First-principles data

At the LDA level, TiHfWS$_6$ (space group P312) (remark: doubtful) shows an enthalpy of mixing ΔH$_{mix}$ from the P-31m end members WTi$_2$S$_6$ and WHf$_2$S$_6$ of 1.595 meV per atom.